First-principles data

polar o-phase (Pca21) HfO2 (101) film with 8 layers of metal ions and vacuum on both sides, P ∥ c, 3 NH3(ads) per face, 36 Å² cell
functional: LDA on r2SCAN+rVV10 geometries
remark: not checked against measurements; includes the effect of the field from its faces' net charge; the bare film is only metastable; it may have no barrier to the lower form; only metastable
adsorption energy per NH3 relative to the bare film (negative if favorable): -1.365 eV

a free-standing (101) film of 8 cation layers cut from polar orthorhombic (Pca21) ZrO2, polar axis c, in-plane lattice relaxed, with areas as cut, with 1 × (OH⁻ added on the positive face and H⁺ added on the negative face) per 37 Å² cell
functional: HSE06 on r2SCAN+rVV10 geometries
remark: not checked against measurements; rough, as the bare film leaves this phase
reaction energy relative to the bare film per pair of charges added to the surfaces, with uptake of H2O (negative if favorable): -2.084 eV

t-Hf0.5Zr0.5O2 (110) slab in vacuum (P42/nmc, 6 cation layers), planes indexed in a 3.6 × 3.6 × 5.2 Å lattice, alternating hafnium and zirconium planes, NH replacing oxygen at 2 site(s) per 26 Å² on each face
functional: PBEsol on r2SCAN+rVV10 geometries
remark: not checked against measurements; the bare film is only metastable; it may have no barrier to the lower form; only metastable
reaction energy relative to the bare film per O replaced by NH, with NH3 consumed and H2O released (negative if favorable): 0.779 eV